EI fragmentation of gaseous B(NH3) to B⁺ (B(NH3) + e⁻ → B⁺ + NH3 + 2e⁻) by CCSD(T)//ωB97X-D3(BJ) (remark: not checked against measurements; the neutral has a lower form) → thermodynamic threshold (T = 0 K) 8.71 eV
β-Ga2O3 (#12), phosphorus dopant on an oxygen site, 4i site, CN = 3 (Ga), d_avg = 1.87 Å, optimal growth limit for incorporation, with μ_P − μ_P(elemental) = -0.64 eV and μ_O − μ_O(elemental) = -3.21 eV by r2SCAN with HSE06 band edges + a polaron self-interaction correction (remark: not checked against measurements) → formation energy at the VBM for charge state 0 3.71 eV
MFM capacitor of tetragonal (P4mm) BaTiO3 (001) with its VN(001) top and bottom electrodes shorted, 17 cation planes thick, ending in BaO, rock-salt VN strained to fit the film, abrupt single-domain model, at the interface that the polarization points away from by r2SCAN+rVV10 (remark: not checked against measurements) → 2D density of O(film)···V(electrode) close contacts 6.4 per nm², smallest interatomic separation between film-side O and electrode-side V 1.79 Å, ⟨d⟩ of O(film)–V(electrode) contacts 1.79 Å, 2D density of Ba(film)···V(electrode) close contacts 31.8 per nm², smallest interatomic separation between film-side Ba and electrode-side V 3.11 Å, ⟨d⟩ of Ba(film)–V(electrode) contacts 3.57 Å
gaseous AlO2, name: aluminium dioxide by binary-encounter-Bethe (BEB) theory on Hartree-Fock orbitals with an ωB97M-V threshold (remark: not checked against measurements) → total cross section for ionization by electron impact at 100 eV 5.46 Å², total cross section for ionization by electron impact at 200 eV 4.55 Å², total cross section for ionization by electron impact at 500 eV 2.78 Å², total cross section for ionization by electron impact at 1000 eV 1.71 Å²
pristine Pt(111), reaction Ru(PhEt)(Et-chd) → Ru(Et-chd)* + PhEt* (Ru(PhEt)(Et-chd) = (1-ethyl-1,4-cyclohexadiene)(ethylbenzene)ruthenium), surface cell area 1.07 nm², p = 10 Pa by transition-state theory on r2SCAN+rVV10 (remark: this method missed its lab check on sticking probabilities; a higher saddle may lie on the way; an upper limit; its electronic state is in doubt; no saddle was found) → log10 of the reaction probability per surface collision at 250 °C 0.0
bare MgO(100), Ga atom (bonded to 3 C, and to O of the surface) of intact adsorbed GaMe3, coverage 0.71 per nm² by HSE06 ΔSCF on r2SCAN+rVV10 geometries (remark: not checked against measurements) → Ga 2p3/2 XPS chemical shift vs. Ga bonded to 3 C in gas-phase TMGa -2.26 eV
an O vacancy near the interface of amorphous Hf0.5Zr0.5O2 on amorphous SiO2, 5.6 Å into the amorphous Hf0.5Zr0.5O2 from interface 1, at a site bonded to 3 Zr by HSE06 (remark: one site in one model; the glass itself may hold the carrier; this method missed its lab check) → E(+1/0) − EV, with EV of amorphous Hf0.5Zr0.5O2 4.36 eV, CTL (+1/0) depth below the a-Hf0.5Zr0.5O2 CBM 0.95 eV, E(+1/0) − EV, with EV of amorphous SiO2 5.04 eV, CTL (+1/0) depth below the a-SiO2 CBM 2.43 eV
interstitial O in a stack of amorphous HfO2 between TaN(001) electrodes with 4.8 more O per nm², 2.2 Å from the electrode's outer plane at interface 1, 8.0×10¹³ per cm² by r2SCAN (remark: one site in one model; only its sign was checked against measurements) → change in n-type Schottky barrier height, ΔSBH_n (positive with rising EWF) 0.13 eV
amorphous mixed oxide of indium, gallium and zinc in the atomic proportions 1:1:4, Zn atom (bonded to 4 O at 1.92 to 2.00 Å), pristine, quenched model 4 by r2SCAN with semicore states (remark: such values missed their lab check; a learned potential made the glass) → nuclear quadrupole coupling constant C_Q of ⁶⁷Zn -14.3 MHz
low-density amorphous structure of InGaZnO4 at 5.53 grams per cubic centimetre, O atom (bonded to 2 In and 1 Ga; 3.23 Å from the defect) at an O vacancy holding one H (charge +1; as H on metal; the missing O was bonded to 1 In, 1 Ga and 1 Zn; nearest metals Ga at 1.7 Å, Zn at 2.0 Å, In at 2.3 Å, Ga at 2.8 Å and Ga at 3.3 Å) by r2SCAN (remark: such values missed their lab check; a learned potential made the glass; includes a lasting rearrangement of the glass) → ¹⁷O quadrupolar coupling constant C_Q 5.30 MHz, asymmetry parameter η of the electric field gradient tensor 0.42
amorphous SiO2 with 4.1 OH per nm², reaction O-H* + O-ZnMe* → (O)2Zn* + CH4 (later ligand exchange; following O-H* + ZnMe2 → O-ZnMe* + CH4; the grafted Zn is bonded to one O of the surface), 1.45 nm² cell by r2SCAN+rVV10 (remark: not checked against measurements; may be largely strain; one patch of a glass that a learned potential made) → reaction energy with products at infinite separation 0.11 eV, surface reaction energy excluding product desorption -0.08 eV, E_des of the gaseous product 0.19 eV
zincblende InSb (#216), tin dopant on an antimony site, at the chemical-potential limit giving the lowest formation energy, Δμ(Sn) = 0 eV, Δμ(Sb) = -0.41 eV (elemental references) by r2SCAN+rVV10 with HSE06 band edges (remark: an unsure finite-size correction; not checked against measurements) → formation energy at the VBM for charge state 0 0.64 eV, formation energy at the VBM for charge state -1 0.71 eV, formation energy (EF = Eg/2) 0.53 eV
rutile SnO2 (#136), scandium dopant on a tin site, at the chemical-potential limit giving the lowest formation energy, Δμ(Sc) = -8.01 eV, Δμ(Sn) = -3.41 eV (elemental references) by r2SCAN with HSE06 band edges (remark: not checked against measurements) → formation energy at the VBM for charge state +1 2.16 eV, formation energy at the VBM for charge state -1 2.94 eV, formation energy (EF = Eg/2) 1.52 eV
the reaction cyclo[C(CH2CH3)CH2CH2CH2CH2CH]* → cyclo[C(CH2CH3)CH2CH2CH2CHCH]* + H* on Ru(10-15) by harmonic transition-state theory on RPBE//rev-vdW-DF2 → log₁₀ of the forward rate constant kf (s⁻¹) at 200 °C 12.8, log₁₀ of the forward rate constant kf (s⁻¹) at 300 °C 12.9, log₁₀ of the forward rate constant kf (s⁻¹) at 400 °C 12.9, log10(k_rev/s⁻¹) at 300 °C, per site at unit coverages 7.0, log10 of the reaction probability per incident gas molecule at 300 °C -2.2
amorphous Al2O3 with 7.2 F per nm², N atom (bonded to 2 H and N) of intact adsorbed N2H4, coverage 0.90 per nm² by HSE06 ΔSCF on r2SCAN+rVV10 geometries (remark: not checked against measurements; one small patch, and a learned potential made the glass; the surface is metastable, as it has a lower form) → N 1s core-level shift (CLS) from the line of N with bonds to 2 H and to N in gas-phase N2H4 1.30 eV
gaseous NiH(dmap), name: (1-dimethylamino-2-propoxo)hydridonickel by binary-encounter-Bethe (BEB) theory on Hartree-Fock orbitals with an ωB97M-V threshold (remark: not checked against measurements; its ionization threshold is unsure; Hartree-Fock's electronic state may differ from DFT's) → maximum total ionisation cross section by electron impact 18.5 Å², electron energy at which the ionization cross section peaks 86 eV
Cu on free-standing graphene with an O_4 divacancy (O substituting rim carbons) by rev-vdW-DF2 on r2SCAN+rVV10 geometries (remark: the same calculation in r2SCAN+rVV10 missed its lab check) → binding energy at the global-minimum site with respect to the free atom, positive if bound 0.73 eV, energy of the transition state for crossing the sheet, with the free atom as zero -0.09 eV, energy at the most stable site relative to an adatom on the pristine sheet -0.35 eV, transition-state energy for passing through the sheet, relative to an adatom on the pristine sheet 0.29 eV
reaction 3 Mo(C6H6)2(g) + SiH3CH3(g) → Mo3Si(s) + 37/6 C6H6(g) + 5/2 H2(g) by RPBE//rev-vdW-DF2 (remark: this method missed its lab check, putting depositions too far uphill) → electronic reaction energy ΔEr -5.96 eV, ΔG at 200 °C with each gas at 1 bar -9.24 eV, ΔG at 300 °C with each gas at 1 bar -9.88 eV, ΔG at 400 °C with each gas at 1 bar -10.52 eV
neutral Mg atom interacting with a neutral Ca atom in vacuum, zero of energy at infinitely separated atoms, lowest electronic state obtained by scalar-relativistic Hartree-Fock (remark: not checked against measurements) → interaction energy ΔE_int at 0.9 Å 107.1 eV, interaction energy ΔE_int at 1 Å 76.73 eV, interaction energy ΔE_int at 1.1 Å 54.48 eV, interaction energy ΔE_int at 1.2 Å 38.48 eV, interaction energy ΔE_int at 1.3 Å 27.42 eV, interaction energy ΔE_int at 1.4 Å 19.97 eV
thermal ALD of Ir on Ir(111) from Ir(Me-amd)(CO)2, then O2, then NH3, doses: 10 Pa for 2 s then 100 Pa for 10 s then 100 Pa for 10 s, with 5 s purges, Me-amd: N,N'-dimethylacetamidinate by a mean-field microkinetic model on RPBE//rev-vdW-DF2 (worse than guessing on published processes) (remark: this model missed its lab check; the model has no sink for the precursor's carbon, so any that stays limits growth; etching; that may be false, as this functional puts deposition too far uphill; etching may be this functional's error) → net areal density of Ir atoms added per cycle at 100 °C -39 atoms/nm², net areal density of Ir atoms added per cycle at 300 °C -4300 atoms/nm², net areal density of Ir atoms added per cycle at 400 °C -43000 atoms/nm²
SiO2 on Si(001), Si dangling bond (backed by three Si, a model of the Pb1 centre) near the interface, 0.6 Å into the Si from interface 2, total charge 0, reaction: Si-H + H2O → Si-OH + H2 by r2SCAN + transition-state theory with a kT/h prefactor (remark: one path at one site in one model; not checked against measurements) → log10(kf/s⁻¹) with zero-point energy correction at 125 °C -3.9, log10(kf/s⁻¹) with zero-point energy correction at 400 °C 3.2
Cl2 adsorbate on a bare m-ZrO2(-111) slab, coverage 0.75 per nm², reacted: split into Cl (on O) and Cl (on Zr), 1 Cl-Cl bond opened by HSE06-D3//r2SCAN+rVV10 (remark: not checked against measurements; other products may be lower) → reactive chemisorption energy, gas-phase reference (negative = exothermic) -1.53 eV
an isolated pair of neutral Mn and Y atoms, lowest electronic state found, spin-unrestricted by scalar-relativistic r2SCAN → ⟨S²⟩(R = 0.25 Å) 2.01, ⟨S²⟩(R = 0.3 Å) 6.01, ⟨S²⟩(R = 0.35 Å) 6.01, ⟨S²⟩(R = 0.4 Å) 6.01, ⟨S²⟩(R = 0.45 Å) 1.01, ⟨S²⟩(R = 0.5 Å) 2.01
gas-phase conversion of SiH(CH3)3 to SiH(CH3)2(NHNH2) via protonolysis by N2H4 with release of CH4 by PBE0-D3(BJ)//ωB97X-D3(BJ) → enthalpy change from reactants to products at 298 K -54.9 kJ/mol